At the r²SCAN level, B2BeRe6 [Pbcn] shows a heat of formation of -0.26 eV per atom.
At the r2SCAN+rVV10 level, ScVCO2 [P3m1] shows a heat of formation of -1.87 eV per atom.
According to r2SCAN+U+rVV10, CrTiO3 [Ibca] has a heat of formation of -2.75 eV per atom.
At the r2SCAN+rVV10 level, Rb2EuCuCl6 [I4/mmm] shows a heat of formation of -2.05 eV per atom.
According to r2SCAN+U, MoO7PSc [R3] has a heat of formation of -2.67 eV per atom.
At the r2SCAN+rVV10 level, AgClIn2S3 [R-3m] shows a heat of formation of -0.80 eV per atom.
According to GGA-PBE, TlSrI3 [Cmcm] has a heat of formation of -1.30 eV per atom.
At the r²SCAN level, BaSr4PbBi2 [I-4m2] shows a heat of formation of -0.88 eV per atom.
At the GGA-PBE level, AuHf3 [Pm-3n] shows a heat of formation of -0.28 eV per atom.
At the r2SCAN+U level, AgCl6FeLi2 [R-3] shows a heat of formation of -1.36 eV per atom.
When MoOCl4 (phase not stated) is measured, the formation enthalpy is -641.3 kJ/mol, or -1.108 eV/atom (298 K). At the r2SCAN+D4 level, MoOCl4 [P-1] shows a heat of formation of -1.30 eV per atom.
According to r²SCAN, Cr2S4Sn [Imma] has a heat of formation of -0.80 eV per atom.